ordered In$_{0.75}$Al$_{0.25}$As (Pm), neutral vacancy on the arsenic sublattice (site 2 of 8), 32-atom supercell; DFT (PBEsol); mean outward displacement of first-shell atoms from the defect site: -0.244 Å; maximum host-atom displacement: 0.739 Å